Simulation summary

Mo<sub>3</sub>Al<sub>8</sub> (space group C2/m, monoclinic), N at an interstitial site paired with a vacancy on the Al sublattice, vacancy on the 4i Al site whose nearest neighbor is Al at 2.68 Å, cell with β = 101°
functional: LAK + defect scattering theory
remark: not checked against measurements; only the initial slope, as a whole at.% may add far less
direction-averaged residual resistivity per atomic percent in the dilute limit: 2610 μΩ cm per at.%

YAl<sub>3</sub> (space group P6<sub>3</sub>/mmc, hexagonal), N at an interstitial site paired with a vacancy on the Al sublattice, in a hole beside the vacant site
functional: PBEsol + defect scattering theory
remark: not checked against measurements
direction-averaged residual resistivity per atomic percent in the dilute limit: 61.3 μΩ cm per at.%

Al5W (space group P6322), interstitial O next to a vacancy of Al, vacancy on the 2d Al site, in a hole beside the vacant site
functional: LAK + defect scattering theory
remark: not checked against measurements; only the initial slope, as a whole at.% may add far less; probably only metastable against splitting into two defects
direction-averaged residual resistivity per atomic percent in the dilute limit: 49.6 μΩ cm per at.%

AlCu<sub>3</sub> (space group Pmmn, orthorhombic), O at a vacancy of Cu near Cu on Al's site, with the a axis shorter than b
functional: LAK + defect scattering theory
remark: not checked against measurements
direction-averaged residual resistivity per atomic percent in the dilute limit: 16.0 μΩ cm per at.%

hafnium monosilicide (HfSi) (space group Pnma, orthorhombic), O at an interstitial site paired with a vacancy on the Hf sublattice
functional: PBEsol + defect scattering theory
remark: not checked against measurements; only the initial slope, as a whole at.% may add far less; spin-orbit coupling would change it
direction-averaged residual resistivity per atomic percent in the dilute limit: 110 μΩ cm per at.%

TiAl<sub>2</sub> (space group Cmmm, orthorhombic), C at an interstitial site paired with a vacancy on the Al sublattice, vacancy on the 4j Al site, with the a axis shorter than b
functional: LAK + defect scattering theory
remark: not checked against measurements
direction-averaged residual resistivity per atomic percent in the dilute limit: 32.6 μΩ cm per at.%

Al3Ni (space group Pnma), interstitial O next to a vacancy of Al, vacancy on the 4c Al site
functional: r2SCAN + defect scattering theory
remark: not checked against measurements
direction-averaged residual resistivity per atomic percent in the dilute limit: 46.8 μΩ cm per at.%
a-axis residual resistivity per atomic percent in the dilute limit: 50.8 μΩ cm per at.%
b-axis residual resistivity per atomic percent in the dilute limit: 35.9 μΩ cm per at.%
c-axis residual resistivity per atomic percent in the dilute limit: 53.7 μΩ cm per at.%

titanium trialuminide (Al<sub>3</sub>Ti) (space group I4/mmm, tetragonal), H at an interstitial site paired with a vacancy on the Ti sublattice, D022 structure
functional: r2SCAN + defect scattering theory
remark: not checked against measurements
direction-averaged residual resistivity per atomic percent in the dilute limit: 39.1 μΩ cm per at.%
a-axis residual resistivity per atomic percent in the dilute limit: 34.9 μΩ cm per at.%
c-axis residual resistivity per atomic percent in the dilute limit: 47.5 μΩ cm per at.%

triniobium aluminide (Nb<sub>3</sub>Al) (space group Pm-3n, cubic), rearranged defect originating from N_Al
functional: LAK + defect scattering theory
remark: not checked against measurements; the lattice has imaginary phonons in one or more functionals; may not be converged with the cell's size; a host atom left its site as it relaxed; probably only metastable against splitting into two defects
residual resistivity per atomic percent in the dilute limit: 54.6 μΩ cm per at.%

Zr4Al3 (space group P6/mmm), O at a vacancy of Al near Al on Zr's site, replacing one 2d Zr atom
functional: r2SCAN + defect scattering theory
remark: not checked against measurements
direction-averaged residual resistivity per atomic percent in the dilute limit: 63.0 μΩ cm per at.%
a-axis residual resistivity per atomic percent in the dilute limit: 84.3 μΩ cm per at.%
c-axis residual resistivity per atomic percent in the dilute limit: 20.5 μΩ cm per at.%

AlAu (space group P2<sub>1</sub>/m, monoclinic), N at a vacancy of Au near Au on Al's site, replacing one 2e Al atom whose nearest neighbor is Au at 2.61 Å, cell with β = 92°
functional: r2SCAN + defect scattering theory
remark: not checked against measurements; less reliable, as a host atom has left its site; may depend on the cell's size
direction-averaged residual resistivity per atomic percent in the dilute limit: 37.3 μΩ cm per at.%
a-axis residual resistivity per atomic percent in the dilute limit: 53.9 μΩ cm per at.%
b-axis residual resistivity per atomic percent in the dilute limit: 35.6 μΩ cm per at.%
c-axis residual resistivity per atomic percent in the dilute limit: 22.4 μΩ cm per at.%

Al<sub>3</sub>Ni<sub>5</sub> (space group Cmmm, orthorhombic), N at an interstitial site paired with a vacancy on the Ni sublattice, vacancy on the 4e Ni site, with the a axis shorter than b
functional: RPBE + defect scattering theory
remark: not checked against measurements
direction-averaged residual resistivity per atomic percent in the dilute limit: 37.7 μΩ cm per at.%

AlPd (space group P2<sub>1</sub>3, cubic), O at an interstitial site paired with a vacancy on the Al sublattice
functional: RPBE + defect scattering theory
remark: not checked against measurements; only metastable, as the same atoms are lower as a pair
residual resistivity per atomic percent in the dilute limit: 62.6 μΩ cm per at.%

LaAl<sub>2</sub> (space group Fd-3m, cubic), N at an interstitial site paired with a vacancy on the La sublattice
functional: r2SCAN + defect scattering theory
remark: not checked against measurements
residual resistivity per atomic percent in the dilute limit: 54.8 μΩ cm per at.%

Al<sub>3</sub>Pt<sub>2</sub> (space group P-3m1, trigonal), O at an interstitial site paired with a vacancy on the Al sublattice, vacancy on the 1a Al site
functional: LAK + defect scattering theory
remark: not checked against measurements; only metastable, as the same atoms are lower as a pair
direction-averaged residual resistivity per atomic percent in the dilute limit: 40.4 μΩ cm per at.%

AlSc (space group Pm-3m, cubic), Cl at a vacancy of Al near Al on Sc's site
functional: RPBE + defect scattering theory
remark: not checked against measurements; may not be converged with the cell's size; may depend on the cell's size
residual resistivity per atomic percent in the dilute limit: 53.5 μΩ cm per at.%